First-principles data

With HSE06 at r2SCAN's lattice, we obtain for N on O's site next to Si on La's site in hexagonal La2O3 [P-3m1] (charge +2, at a 4-fold site of O, C1 symmetry, local vibrational mode: the highest of 5, shared by the defect's N and Si) (remark: its lab check passed, but had no case like this) a harmonic frequency ω of 862 1/cm.
With HSE06 at r2SCAN's lattice, we obtain for a Ca dopant on an Y site paired with a Si dopant on an Y site in C-type yttrium(III) oxide (charge 0, C1 symmetry, local vibrational mode: the highest of 4, mainly a stretch of O-Si) (remark: its lab check passed, but had no case like this) a harmonic frequency ω of 815 1/cm.
Calculations on the band of the torsion of OH bonded to Si (one mode per cell) at the reacting site before the step O-HfI3* + H → O-HfI2* + HI (earlier: HfI4 binds at O-H and loses I as HI) on (101)-oriented alpha-cristobalite SiO2 with 4.9 Q3 Si-OH surface sites per nm² (simulation cell of 1.6 nm²) with r2SCAN+rVV10 (remark: such values missed their lab check in r2SCAN+rVV10) yield a harmonic frequency ω of 458 1/cm and a vibrational wavenumber in the harmonic approximation with hydrogen exchanged for deuterium of 328 1/cm.
With r2SCAN+rVV10, we obtain for the band of the Mo-O stretch of O bonded to Mo and Ru (one mode per cell) at the reacting site after the step MoO2Cl* → MoO2* + Cl* (earlier: MoO2Cl2 dissociates at its bond to Cl) on pristine Ru(0001) (simulation cell of 1.0 nm²) (remark: such values missed their lab check in r2SCAN+rVV10; the product may have lower forms) a harmonic frequency ω of 751 1/cm.
Calculations on the band of the torsion of OH bonded to Si (one mode per cell) at the reacting site after the step O-Si(SiCl3)Cl2* + H2O → O-Si(SiCl3)Cl(OH)* + HCl (earlier: Si2Cl6 binds at O-H and loses Cl as HCl; SiCl3 = trichlorosilyl) on amorphous InGaZnO4 slab bearing 6.9 OH per square nanometer of surface (simulation cell of 1.2 nm²) with DFT (PBEsol) (remark: such values missed their lab check in r2SCAN+rVV10; one small patch, and a learned potential made the glass; another conformer than in r2SCAN+rVV10; the product may have lower forms) yield a harmonic frequency ω of 878 1/cm.
Calculations on the band of the Si-O stretch of O bonded to two Hf and Si (one mode per cell) at the reacting site after the step SiCl4 → SiCl3* + Cl* on bare monoclinic HfO2(-111) (1.3 nm² cell) with DFT (PBEsol) (remark: such values missed their lab check in r2SCAN+rVV10; the product may have lower forms) yield a harmonic frequency ω of 943 1/cm.
Calculations on the band of the bend of CH bonded to two C and Ru (mixed with the C-C stretch of CH bonded to two C and Ru; the 3rd highest in wavenumber of 4 such; 2 modes per cell) at the reacting site after the step N-H* + RuCp2 → N-Ru(C5H5)* + CpH on β-Si3N4(0001) with 6.0 NH2 and 6.0 NH per nm² (1.5 nm² cell) with rev-vdW-DF2 (remark: such values missed their lab check in r2SCAN+rVV10; the product may have lower forms) yield a harmonic freq. (intensity-weighted avg.) of 978 1/cm.
Calculations on C on Si's site next to a vacancy of Si in 3C-SiC [F-43m] (3C polytype, charge -1, Cs symmetry, local vibrational mode: the 2nd highest of 3, in a phonon gap) with RPBE at r2SCAN's lattice (remark: its lab check passed, but had no case like this) yield a harmonic frequency ω of 700 1/cm.
With rev-vdW-DF2, we obtain for the band of the in-plane vibration of H bonded to three Mo (the lower in wavenumber of 2 such; one mode per cell) at the reacting site after the step NH3 → NH2* + H* (NH3 dissociates at a bond to H) on θ_O = 0.5 ML on Mo(110), threefold hollow sites, (2×1) (simulation cell of 1.1 nm²) (remark: such values missed their lab check in r2SCAN+rVV10; the product may have lower forms) a harmonic frequency ω of 701 1/cm.
With DFT (PBEsol), we obtain for the band of the rock of CH2 bonded to two C (the higher in wavenumber of 2 such; one mode per cell) at the reacting site after the step Ru(chd)(CO)3 → Ru(chd)(CO)2* + CO (chd = 1,3-cyclohexadiene) on (0001)-oriented α-Al2O3 with a hydroxylated surface (15.3 bridging OH sites/nm²) (simulation cell of 1.4 nm²) (remark: such values missed their lab check in r2SCAN+rVV10; the product may have lower forms) a harmonic frequency ω of 1004 1/cm.
Calculations on the band of the antisymmetric As-H stretch of AsH2 bonded to Si (one mode per cell) at the reacting site after the step AsH3(g) → AsH2* + H* (at an adatom and the nearest rest atom (bare Si and bare Si)) on clean Si(111)-2×2 with adatoms (1.5 nm² cell) with r2SCAN+rVV10 (remark: the product may have lower forms) yield a harmonic frequency ω of 2178 1/cm, an anharmonic vibrational frequency in the Morse approximation of 2101 1/cm and a vibrational wavenumber in the harmonic approximation with hydrogen exchanged for deuterium of 1551 1/cm.
Calculations on the band of the bend of SH bonded to Si and Zn (the lower in wavenumber of 2 such; one mode per cell) at the reacting site after the step S-H* + SiMe3(NMe2) → S-SiMe3* + HNMe2 on zinc-blende ZnS(110), with one H2S for each top Zn, a third of them split into SH and H (1.2 nm² cell) with rev-vdW-DF2 (remark: the product may have lower forms) yield a harmonic frequency ω of 456 1/cm.
With r2SCAN+rVV10, we obtain for the band of the Ti-O stretch of O bonded to Mo and Ti (the lower in wavenumber of 2 such; one mode per cell) at the reacting site after the step MoO2Cl2 → MoO2Cl* + Cl* on bare TiN(100) (simulation cell of 1.2 nm²) (remark: such values missed their lab check in r2SCAN+rVV10; the product may have lower forms) a harmonic frequency ω of 374 1/cm.
Calculations on the band of the antisymmetric deformation of CH3 bonded to Si (mixed with the umbrella of CH3 bonded to N; 6 modes per cell) at the reacting site after the step SiMe3(NMe2) → SiMe3* + NMe2* on pristine Cu(110) (simulation cell of 1.1 nm²) with r2SCAN+rVV10 (remark: such values missed their lab check in r2SCAN+rVV10; the product may have lower forms) yield a harmonic freq. (intensity-weighted avg.) of 1430 1/cm and a vibrational wavenumber in the harmonic approximation with hydrogen exchanged for deuterium of 1034 1/cm.
Calculations on a Hf dopant on a Ge site paired with a Si dopant on a Ge site in alpha-quartz germanium oxide (charge 0, C1 symmetry, local vibrational mode: the 9th highest of 9, in a phonon gap) with r2SCAN meta-GGA (remark: its lab check passed, but had no case like this) yield a harmonic frequency ω of 365 1/cm and a wavenumber ν̃ in the harmonic approximation (Si-30 replacing Si-28 on the defect's Si site) of 363 1/cm.
With rev-vdW-DF2, we obtain for the band of the Ge-S stretch of SH bonded to Ge (2 modes per cell) at the reacting site before the step S-H* + MoO2Cl2 → S-MoO2Cl* + HCl on Ge(100)-(2×1), with one SH and one H on each dimer, and every SH on the same side of the row (1.3 nm² cell) a harmonic freq. (intensity-weighted avg.) of 360 1/cm.